Computed values

Within r2SCAN+rVV10, the band of the antisymmetric N-H stretch of NH2 bonded to Si (the higher in wavenumber of 2 such; one mode per cell) on amorphous Si3N4 with 4.3 NH2 and 4.3 NH per nm² (1.2 nm² cell) (remark: such values missed their lab check in r2SCAN+rVV10; one small patch, and a learned potential made the glass) is found to have a wave number (harmonic) of 3604 cm-1, an anharmonic wavenumber ν̃_anh (Morse approximation) of 3446 cm-1 and a vibrational wavenumber in the harmonic approximation with hydrogen exchanged for deuterium of 2657 cm-1.

Within ωB97M-V//ωB97X-D3(BJ), the gas-phase dissociation PbBr⁻ → Pb + Br⁻ (remark: not checked against measurements; an atom's spin-orbit lowering may be too small) is found to have a dissociation energy at 0 K of 0.78 eV.

Within rev-vdW-DF2//r2SCAN+rVV10, ZrCp(NMe2)3 adsorbed on hydroxylated wurtzite ZnO(10-10), with 3.0 terminal OH, 3.0 bridging OH and 3.0 H2O per nm² (molecular adsorbate, areal density 0.75 nm⁻²) (remark: not checked against measurements; at best metastable, as a reacted form is lower in r2SCAN+rVV10) is found to have an E_ads (negative for stable adsorption) of -0.77 eV.

Within DFT-PBEsol, interstitial H in a stack of amorphous Al2O3 between Mo(110) electrodes with 6.2 more O per nm² (1.1 Å from the electrode's outer plane at interface 1, 8.9×10¹³ per cm²) (remark: one site in one model; only its sign was checked against measurements) is found to have a Δφ_bn (positive if EWF rises) of 0.01 eV.

Within r2SCAN molecular dynamics, the recoil ejection of SiF2 from the surface of α-quartz SiO2(0001) with 9.7 geminal silanols per nm², then modified (OH replaced by F: 6.3 per nm²) (SiF2 launched as a whole with 17.77 eV along the outward normal, its Si having 2 bonds to surface O and lying 1.28 Å below the outermost atom, 1.44 nm² surface cell, T = 0 K, single trajectory) (remark: may be off, as the trajectory didn't conserve energy well) is found to have a PE gain (t = 278.23 fs) of 11.26 eV and a PE gain (t = 344.23 fs) of 12.55 eV.

Within r2SCAN+rVV10 with PBEsol's Born charges and ε∞, BaTiO3 crystallized in a perovskite lattice ((001) film at +3% biaxial strain, space group Amm2, pseudocubic axes a ≤ b, single domain at 0 K and fixed strain) (remark: this method missed its lab check; the cell is polar, so this may be a frozen ferroelectric's response) is found to have an orientationally averaged static dielectric constant of 40.5, a static ε_r perpendicular to the film surface of 73.8, an ε_a(0) of 23.8, a static permittivity in the b direction of 23.8 and a c-axis static dielectric constant of 73.8.

Within ωB97X-D3(BJ), the reactant complex of the gas-phase reaction MoH2Cp2 + Si(OH)(NH2)3 → MoH2(OSi(NH2)3)Cp + CpH (singlet; second reactant: a molecular model of a silanol on nitride; surface modeled: silicon nitride) is found to have a H–C separation for the bond created by the reaction of 2.70 Å and a Mayer bond order (MBO) of the H–C bond created during the reaction of 0.00.

B atoms dispersed at random in the lattice interstices of Mo [Im-3m, No. 229] (concentration of 6.0 per 100 host sites) was studied in LDA on PBEsol geometries, where its Fermi-level DOS per atom equals 0.67 states/(eV atom).

Within rev-vdW-DF2, SiH3N(C(CH3)(NCH3))(CH3) adsorbed on Ru/Si-terminated CsCl-type RuSi(110) (remark: some starts fell apart, so it may be short-lived) is found to have a ΔZPE of adsorption of 0.01 eV, a Bader charge on the adsorbate (net) of -0.10 e, a work-function difference between the surface with and without the adsorbate, one adsorbate per 0.97 nm² of -1.84 eV and a highest harmonic vibrational frequency of the adsorbate of 3099 cm-1.

the gas-phase dissociation BMe2Et⁺ → BMeEt⁺ + CH3 was studied in ωB97M-V//ωB97X-D3(BJ) (remark: not checked against measurements), where its dissociation energy at 0 K equals 0.97 eV.

Within B2GP-PLYP-D3(BJ)//ωB97X-D3(BJ), the ionizing collision of an electron with a free ZrCl2Br molecule producing ZrCl2 + Br⁺ + 2e (remark: not checked against measurements) is found to have a thermochemical reaction threshold ΔE(0 K) of 16.33 eV.

An ordered monolayer of the alkyne C10H18 (Si-H* + R-C≡CH → Si-CH=CHR*, R = octyl) on Si(111), with one H on each top Si atom was studied in rev-vdW-DF2 (remark: this kind of calculation missed its lab check), where its surface density that minimises the energy per adsorbed molecule (3.13, 3.91 and 5.21 compared) equals 3.91 molecules/nm².